First-principles data

Ca2Se4SrY (No. 10), neutral Sr-on-Ca antisite (site 2 of 2), 32-atom supercell, elemental reference states by PBEsol -> defect formation energy 0.2 eV
C3Mo2W4 (No. 8), neutral Mo-on-W antisite (site 3 of 3), 27-atom supercell, elemental reference states by PBEsol -> defect formation energy -0.1 eV
Co2Pt6Ni (Fmmm), neutral Pt vacancy (next to 3 Co, 1 Ni and 8 Pt), 27-atom cell, from the pure elements by PBEsol -> defect formation energy 1.8 eV
ordered Hf0.5Zr0.5SSe (No. 10), neutral Hf self-interstitial, 24-atom supercell, elemental reference states by r2SCAN+D3(BJ) (remark: doubtful) -> defect formation energy -1.5 eV
AlOTi2 (No. 194), neutral Ti monovacancy, 32-atom supercell, elemental reference states by SevenNet-0 (machine-learned potential) -> defect formation energy 0.9 eV
MnO4W (No. 63), neutral Mn monovacancy, 36-atom supercell, elemental reference states by MS-PBEl (remark: not the ground state; doubtful: it includes the strain energy of another functional's geometry) -> defect formation energy 2.6 eV
Ag5Pd2 (No. 2), neutral Ag monovacancy (next to 6 Ag and 6 Pd), 28-atom cell, Ag-rich growth conditions by PET-MAD-S 1.6 (machine-learned potential) -> defect formation energy 1.3 eV
ordered MoS0.5Se1.25Te0.25 (No. 6), neutral Te-on-Mo antisite (next to 2 S, 3 Se and 1 Te), 24-atom supercell, elemental reference states by rVV10 -> defect formation energy 5.0 eV
Nb14RhW (No. 65), neutral W-on-Nb antisite (site 3 of 6), 32-atom supercell, elemental reference states by r2SCAN -> defect formation energy -0.1 eV
CZr2 (No. 164), neutral Zr self-interstitial, 27-atom cell, C-rich growth conditions by HSE06 (remark: doubtful: it includes the strain energy of another functional's geometry) -> defect formation energy 6.5 eV
As2W (No. 12), neutral Au interstitial, 36-atom cell, W-rich growth conditions by PET-MAD-S 1.6 (machine-learned potential) -> defect formation energy 4.5 eV
AlGe3La2Rh4 (No. 115), neutral Al-on-La antisite, 40-atom supercell, elemental reference states by HSE06 (remark: doubtful: it includes the strain energy of another functional's geometry) -> defect formation energy 2.9 eV
C6Ti5Zr (No. 12), neutral Ti monovacancy (site 2 of 3), 36-atom supercell, elemental reference states by PET-MAD-S 1.6 (machine-learned potential) -> defect formation energy 9.0 eV
ordered Ta0.5Nb0.5W3 (No. 123), neutral Nb monovacancy, 32-atom supercell, elemental reference states by r2SCAN -> defect formation energy 4.5 eV
CdCl6CsSc (No. 149), neutral Cd self-interstitial, 27-atom supercell, elemental reference states by optB88-vdW (remark: doubtful: it includes the strain energy of another functional's geometry) -> defect formation energy 0.7 eV
Ir8Pt (I4/mmm), neutral O interstitial, 27-atom cell, Ir-rich by vdW-DF2 (remark: doubtful: it includes the strain energy of another functional's geometry) -> defect formation energy 4.3 eV
Mg3Zr (No. 123), neutral H interstitial, 32-atom cell, Zr-rich growth conditions by r2SCAN -> defect formation energy -0.7 eV
Pt3Si2Sr (No. 194), neutral Sr monovacancy, 36-atom supercell, elemental reference states by MACE-MPA-0 (machine-learned potential) -> defect formation energy 3.3 eV
ZrPt5Zn4 (P4/mmm), neutral Pt vacancy (site 2 of 3), 40-atom cell, from the pure elements by r2SCAN -> defect formation energy 2.3 eV
LiPSr (No. 194), neutral P monovacancy, 24-atom supercell, elemental reference states by PBEsol -> defect formation energy 4.2 eV
ordered PbSe0.25Te0.75 (No. 47), neutral Pb monovacancy (site 1 of 3), 32-atom supercell, elemental reference states by MACE-MPA-0 (machine-learned potential) -> defect formation energy 1.7 eV
Pt3S8Sn, neutral Sn-on-Pt antisite (site 1 of 2) in a sheet, 36-atom supercell, elemental reference states by r2SCAN -> defect formation energy -0.3 eV
GeZr2 (No. 157), neutral Zr monovacancy (11-fold site), 27-atom cell, Ge-rich growth conditions by PET-OMat-S (machine-learned potential) -> defect formation energy 1.9 eV
CuTi6Zn (No. 123), neutral Ti monovacancy (next to 2 Cu, 8 Ti and 2 Zn), 32-atom supercell, elemental reference states by PET-OMAD-S (machine-learned potential) -> defect formation energy 1.7 eV
HfSi6TaZr (No. 3), neutral Hf monovacancy, 36-atom supercell, elemental reference states by r2SCAN -> defect formation energy 4.5 eV
S4Se2Sn2Ta (No. 1), neutral Sn monovacancy (next to 3 S and 3 Se), 36-atom supercell, elemental reference states by LDA (remark: doubtful: it includes the strain energy of another functional's geometry) -> defect formation energy 3.0 eV
BaP3Zn3 (No. 223), neutral P-on-Zn antisite, 28-atom supercell, elemental reference states by MACE-MPA-0 (machine-learned potential) -> defect formation energy 0.1 eV
Al2CrGa (No. 139), neutral Ga-on-Cr antisite, 32-atom supercell, elemental reference states by optB88-vdW (remark: doubtful: it includes the strain energy of another functional's geometry) -> defect formation energy 1.7 eV
Ag2NbPd9 (No. 123), neutral Pd-on-Ag antisite, 24-atom supercell, elemental reference states by PBEsol -> defect formation energy -0.1 eV
NiPt2Zn (No. 123), neutral Zn monovacancy, 32-atom supercell, elemental reference states by r2SCAN (remark: doubtful: the cells may be in different spin or electronic states, so their differences needn't come from the stated change) -> defect formation energy 1.4 eV
Al3LaMn (No. 221), neutral Al-on-La antisite, 40-atom supercell, elemental reference states by N12 -> defect formation energy 3.8 eV
ordered Ta0.5Nb0.5WCo6 (No. 25), neutral W monovacancy (site 2 of 2), 32-atom supercell, elemental reference states by r2SCAN+rVV10 -> defect formation energy 3.2 eV